compound  space group  case  functional  total magnetic moment per atom [μ_B/atom]  measured
Fe<sub>4</sub>Co  I4/mmm  -  revPBE  2.3  -
CsMnOF3  Pbam  -  r2SCAN  0.5  -
VHfSSe<sub>3</sub>  P3m1  antiferromagnetic order between adjacent (10-10) planes  r2SCAN  0.0  -
Rb<sub>4</sub>MnO<sub>3</sub>  P-1  -  PBE+U  0.0  -
Ca<sub>2</sub>VGeO<sub>6</sub>  P4/mmm  -  PBEsol  0.1  -
Fe<sub>4</sub>CdB<sub>4</sub>Pb  Cmmm  -  PBEsol  0.4  -
Mn3SnC  Pm-3m  -  PBE  0.6  saturation moment per atom 0.42 μB (perovskite, ferromagnetic, per Mn atom)
1T-vanadium(IV) telluride  -  uniaxial [0001] strain of +3%  LDA  0.2  -